Computed values

Q: What does PBE give for a (001)-oriented B1 SrS surface (14.8 Å film) (remark: doubtful: it includes the strain energy of another functional's geometry)?
A: The surface energy is 0.3 J/m².

Q: What does r2SCAN give for a (100)-oriented WMo2 surface [No. 69] (6.3 Å film) (remark: doubtful: it includes the strain energy of another functional's geometry)?
A: The surface energy is 3.7 J/m².

Task: estimate the PBEsol result for a (110)-oriented B19 TiAu martensite surface (3.6 Å film).
Answer: surface energy 1.8 J/m²

Q: What does PBE give for the (11-20) surface of ScGaAlN3 [P3m1] (9.2 Å film)?
A: The surface energy is 2.0 J/m².

Task: estimate the PBEsol result for a (001)-oriented YGe3 surface [No. 63] (9.7 Å film).
Answer: surface energy 1.1 J/m²

Task: estimate the SevenNet-0 (machine-learned potential) result for a (0001)-oriented NbCo3 surface [No. 194] (6.2 Å film).
Answer: surface energy 1.9 J/m²

Task: estimate the SevenNet-0 (machine-learned potential) result for a (10-10)-oriented ScInGa2O6 surface [No. 164] (8.6 Å film).
Answer: surface energy 0.9 J/m²

Q: What does PBE give for a (100)-oriented NbPSe surface [No. 71] (8.6 Å film) (remark: doubtful: it includes the strain energy of another functional's geometry)?
A: The surface energy is 1.2 J/m².

Task: estimate the PBE result for a (100)-oriented HfZrO4 surface [No. 12] (11.8 Å film) (remark: doubtful: the cell's symmetry or starting geometry may have kept it from a lower structure).
Answer: surface energy 0.9 J/m²

Task: estimate the r2SCAN result for a (110)-oriented WMoGe2Si2 surface [No. 99] (7.0 Å film) (remark: doubtful: it includes the strain energy of another functional's geometry).
Answer: surface energy 2.1 J/m²

Task: estimate the PET-OMat-S (machine-learned potential) result for a (100)-oriented IrPd2NiGe2 surface [No. 129] (5.6 Å film).
Answer: surface energy 1.3 J/m²

Task: estimate the PBE result for the (11-20) surface of Ga3AlAs4 [P3m1] (6.1 Å film).
Answer: surface energy 0.6 J/m²

Task: estimate the MACE-MPA-0+D3(BJ) (machine-learned potential) result for the (100) surface of Sr4Bi2O [I4/mmm] (12.6 Å film).
Answer: surface energy 0.8 J/m²

Task: estimate the PBE result for a (11-20)-oriented Al2GaNP2 surface [No. 156] (5.5 Å film) (remark: doubtful: it includes the strain energy of another functional's geometry).
Answer: surface energy 0.8 J/m²

Q: What does MACE-MPA-0 (machine-learned potential) give for the (100) surface of TiTaGeSi3 [C2] (6.3 Å film)?
A: The surface energy is 1.8 J/m².

Q: What does PET-MAD-S 1.6 (machine-learned potential) give for a (010)-oriented AgBiS surface [No. 62] (8.8 Å film)?
A: The surface energy is 0.4 J/m².